compound & space group & case & method & barrier to splitting gaseous CO by a learned potential, which relaxed the structures [eV] & barrier to splitting adsorbed CO by a learned potential, which relaxed the structures [eV] \\
\hline
LuNi3Ru3P4 & Pm & (100) surface & PET-MAD (on structures that it relaxed, not DFT) & 1.42 & 3.34 \\
MoNiP (11-21) surface & #189 & - & PET-MAD (on structures that it relaxed, not DFT) & 0.00 & 1.96 \\
NdNiRuSb2 (001) surface & #129 & - & PET-MAD (on structures that it relaxed, not DFT) & 0.84 & 1.63 \\